Crystal	Space group	Theory	Volume [Å³ per atom]
MnAl<sub>2</sub>Si	P2<sub>1</sub>/c	r²SCAN	14.8
Li<sub>4</sub>Sn<sub>5</sub>O<sub>12</sub>	C2/c	r²SCAN+U	12.0
Ca4YO(BO3)3	Cm	r²SCAN	12.4
Mg3MnRh4	Im-3m	r²SCAN	14.4
Ni2Se3	P-31c	r²SCAN+rVV10	17.2
CaZnSi	P6<sub>3</sub>/mmc	r²SCAN	21.3
Ti<sub>3</sub>Ni<sub>4</sub>Zn	R-3m	r²SCAN	12.9
RbGe<sub>3</sub>As<sub>3</sub>	Pnma	r²SCAN	27.7
Pd<sub>14</sub>GaSi	P4/mmm	r²SCAN	14.7
MnP-type molybdenum monoarsenide	-	r²SCAN	16.3
Sc<sub>2</sub>SeS<sub>2</sub>	C2/m	r²SCAN	22.4
Sr<sub>2</sub>GeS<sub>4</sub>	Ama2	r²SCAN	25.9
Sc<sub>10</sub>Ga<sub>3</sub>Te<sub>3</sub>	P-62m	r²SCAN+rVV10	21.4
HfTi<sub>6</sub>Sn<sub>4</sub>	R-3m	r²SCAN	19.4
SrSn<sub>3</sub>S<sub>4</sub>	Pm	HSE06	25.4
MgTi<sub>2</sub>O<sub>4</sub>	I4<sub>1</sub>/a	r²SCAN+U	11.2